Computed values

When Sr2Ni3AuZn4 (space group Amm2, orthorhombic) is calculated with MACE-MPA-0 (machine-learned potential), the transverse speed of sound in a polycrystal is 1.841 km/s and the elastic Debye temperature is 229.9 K.
We ran DFT (r2SCAN) on scandium sesquiselenide (Sc2Se3) (space group C2/m, monoclinic) and found that its hole mass (harmonic mean over directions) is 0.348 m_e and its energy relative to the R-3 structure is -16.03 meV/atom.
When AgGa2PSe2 (space group I-4m2, tetragonal) is calculated with DFT-LDA (remark: doubtful: it includes the strain energy of another functional's geometry), the energy of formation is -0.35 eV per atom.
We ran DFT (PBEsol) on InBiTa2O8 (space group P-1) and found that its highest zone-centre vibration of the computed cell is 856.0 cm⁻¹.
We ran r²SCAN+rVV10 on PbHgS2 (space group Amm2, orthorhombic) and found that its volume is 24.3 Å³ per atom.
When Pb6HgS6Se (space group R3m) is calculated with hybrid DFT (HSE06), the energy of formation is -0.37 eV per atom.
We ran N12 on HgInAsSe (space group Cm, monoclinic) and found that its calculated band gap is 0.00 eV.
When HfZr3Ta4N4 (space group I4mm, tetragonal) is calculated with r²SCAN+SOC, the volume is 14.4 Å³ per atom.